DFT results

Task: estimate the r2SCAN+rVV10 result for a full inhibitor layer of aniline (bound by aniline → C6H6N* + ½ H2) on clean Ru(101̄0) (3.3 molecules per nm² in a 0.92 nm² surface cell) (remark: this form may be reached only by further steps).
Answer: mean length of the N-Ru bonds to the surface 2.07 Å, mean length of the C-Ru bonds to the surface 2.23 Å, mean Bader charge of a molecule's largest adsorbed fragment -0.72 e and change in the cell's dipole moment from the uninhibited surface (positive if its positive end points outward) 0.71 e Å